First-principles data

Formula & Symmetry & System & Theory & Remark & DOS within ~0.2 eV of EF [states/eV per atom] \\
\hline
intermetallic MgScCuZn(110) & F-43m & 9.0 Å thick & PBEsol & doubtful & 0.549 \\
Sc4TiO4Se4(100) & C2/m & 13.1 Å thick & r²SCAN & - & 0.121 \\